With r2SCAN + spin-orbit coupling, we obtain for Ca(NH₂)₂ [P2₁/c] a valence spin splitting of 0.00 meV, a valence spin splitting coefficient α of 0.00 eV Å, a conduction spin splitting of 0.00 meV and a conduction spin splitting coefficient α of 0.00 eV Å. With DFT-r2SCAN, we obtain for CaMg₄ [Immm] an interband ε2 (3 eV) of 4.0 and an interband ε2 (5 eV) of 1.5. With DFT-r2SCAN, we obtain for V₃PtN [C2/m] a states at Fermi level with spin-orbit coupling of 0.76 per eV per atom and a cohesive energy with spin-orbit coupling of 5.61 eV/atom. Calculations on PrZr₃F₁₅ [R3m] with r2SCAN shifted to the HSE06 gap yield a refractive index at 589 nm (across c) of 1.54 and a refractive index at 589 nm (along c) of 1.55.